Computed values

rhombohedral NaBiTe₂ (R3̄m, rhombohedral) by r2SCAN+rVV10 => minimum optical vibrational frequency 65 1/cm, highest phonon frequency at Γ with the non-analytical term correction 177 1/cm, frequency of Na vibrating in phase with its periodic images 129 1/cm
cubic PbCl₂ (Fm3̄m, cubic) by r2SCAN+rVV10 => minimum optical vibrational frequency 78 1/cm, highest vibrational frequency 197 1/cm